{"formula": "polar orthorhombic (Pca21) HfO2", "case": "stress-free, lowest unconstrained path found for polarization reversal in 32 formula units", "xc": "HSE06 on r2SCAN+rVV10 geometries", "calculated band gap (at the transition state) [eV]": 6.16}
{"formula": "NH3 adsorbed on 4H-SiC(0001), with one H on each top Si atom", "case": "coverage 1.02 per nm², intact", "xc": "RPA@PBEsol//r2SCAN+rVV10", "remark": "not checked against measurements", "adsorption energy (negative if bound) [eV]": -0.06}